Task: estimate the LAK on r²SCAN geometries result for an In atom (neighbours O at 2.12, 2.12, 2.15, 2.16 and 2.23 Å; nearest metal Zn at 3.19 Å; 3.91 Å from the defect) at an O vacancy holding one H (charge 0; as H on metal; the missing O was bonded to 1 In and 2 Zn; nearest metals Zn at 1.8 Å, In at 1.9 Å, Zn at 2.1 Å, Zn at 2.5 Å and Zn at 3.2 Å) in low-density a-InGaZnO$_4$ (ρ = 5.24 g/cm³) (remark: a learned potential made the glass; this form is never the stable one in HSE06).
Answer: s contribution to the local spin moment in the PAW sphere 0.002 electrons, p component of the local spin magnetization in the PAW sphere 0.001 electrons and n$_d$↑ − n$_d$↓ in the atom's PAW sphere 0.000 electrons